DFT results

monolayer antimonene on IrO2(110) / r2SCAN+rVV10 with HSE06 band edges (remark: the sheet didn't stay whole; this method failed a lab check: a barrier's change between two contacts, against spectra) / ΦBn 0.823 eV / ΦBp 0.646 eV
HoHg(111)/NiTiO3(0001) Schottky contact / r2SCAN+rVV10 with HSE06 band edges (remark: this method failed a lab check: a barrier's change between two metals on one substrate; 4f levels left out) / ΦBn 0.88 eV / ΦBp 3.29 eV